Calculated properties

A sheet of NiO was studied in MS2 (remark: doubtful: the run may have ended in a false, metastable or unconverged electronic or spin state), where its electron work function equals 4.76 eV.

A free-standing 2D crystal of TaWTe₄ was studied in DFT-r2SCAN, where its electron work function equals 4.99 eV.

Within PBE+D3(BJ), a free-standing 2D crystal of W₂Mo₂STe₇ (+1.5% biaxial strain in its plane) (remark: doubtful) is found to have an electron work function of 4.47 eV.

A free-standing 2D crystal of MoPtS₂Te₂ was studied in DFT-r2SCAN (remark: doubtful), where its electron work function equals 4.28 eV.

Within AM05, a sheet of NbSe2 is found to have an electron work function of 5.63 eV.

Within revPBE, a sheet of HfTe2 is found to have an electron work function of 4.49 eV.

Within DFT-PBE, a free-standing 2D crystal of SnCuO₂ (+4.5% uniaxial strain in its plane, at right angles to a shortest lattice vector, other dimensions held) (remark: doubtful) is found to have an electron work function of 5.20 eV.

A sheet of Nb3Se4 (on the lattice of Bi3Se4) was studied in DFT-PBE, where its electron work function equals 4.45 eV.

Within rSCAN, a free-standing 2D crystal of CdFePBr (remark: not the ground state) is found to have an electron work function of 5.41 eV.

Within DFT-PBEsol, a free-standing 2D crystal of AgGaSeTe (on the lattice of InGaSeTe) (remark: doubtful) is found to have an electron work function of 4.82 eV.

Within DFT-PBE, a free-standing 2D crystal of SrZrTe₆ (remark: doubtful) is found to have an electron work function of 4.20 eV.

Within DFT-PBEsol, a sheet of Nb2SeTe3 (-0.8% uniaxial strain along a shortest lattice vector) is found to have an electron work function of 5.10 eV.

A free-standing 2D crystal of CrTaSe₄ (+1.6% uniaxial strain along a shortest lattice vector, other dimensions held) was studied in DFT-PBEsol, where its electron work function equals 5.07 eV.

Within DFT-PBEsol, a free-standing 2D crystal of GeSc₂Te₄ (remark: doubtful: the k-mesh, or the interpolation on it, may be too coarse) is found to have an electron work function of 5.07 eV.

A sheet of SnZrTe4 (+3% biaxial strain in its plane) was studied in PBE+rVV10L, where its electron work function equals 5.47 eV.

A free-standing 2D crystal of VAsCl was studied in DFT-r2SCAN (remark: doubtful), where its electron work function equals 3.87 eV.

Within revPBE, a free-standing 2D crystal of HfSnSe₄ (on the lattice of HfSnS4) is found to have an electron work function of 5.26 eV.

A sheet of PdPtAsI (+1% biaxial strain in its plane) was studied in SCAN (remark: doubtful), where its electron work function equals 4.98 eV.

A free-standing 2D crystal of VHfS₂Se₂ was studied in DFT-PBEsol (remark: doubtful), where its electron work function equals 5.42 eV.

A free-standing 2D crystal of SnV₂S₆ (on the lattice of SnPt2S6) was studied in DFT-PBEsol (remark: doubtful), where its electron work function equals 5.90 eV.

Within DFT (LDA), a free-standing 2D crystal of NbWS₂Se₂ (+1% uniaxial strain along a shortest lattice vector) (remark: doubtful) is found to have an electron work function of 5.66 eV.

Within PBE+rVV10L, a free-standing 2D crystal of ZrSnSe₄ (+3% biaxial strain in its plane) is found to have an electron work function of 6.11 eV.

Within DFT-HSE06, a free-standing 2D crystal of carbon (remark: doubtful) is found to have an electron work function of 4.27 eV.

A sheet of Ta2PdS6 was studied in DFT (LDA), where its electron work function equals 5.77 eV.

Within MS2, a free-standing 2D crystal of PbSnGeTe₄ (remark: doubtful) is found to have an electron work function of 5.17 eV.

Within optB88-vdW, a free-standing 2D crystal of AlGaCdS₄ (on the lattice of AlGaMgS4) (remark: doubtful) is found to have an electron work function of 6.61 eV.

Within DFT-PBE, a free-standing 2D crystal of TiVO₄ (+0.75% uniaxial strain in its plane, at right angles to a shortest lattice vector) is found to have an electron work function of 6.29 eV.

A free-standing 2D crystal of NbWTe₄ was studied in rev-vdW-DF2, where its electron work function equals 5.15 eV.

Within r2SCAN+rVV10, a free-standing 2D crystal of TaMo₃Te₈ is found to have an electron work function of 5.11 eV.

Within DFT-r2SCAN, a sheet of MoSSe (remark: doubtful) is found to have an electron work function of 4.54 eV.

A free-standing 2D crystal of HfZrSe₂Te₂ was studied in DFT-PBEsol, where its electron work function equals 5.06 eV.

A free-standing 2D crystal of tantalum disulphide (-2.4% biaxial strain in its plane) was studied in DFT-PBE, where its electron work function equals 5.93 eV.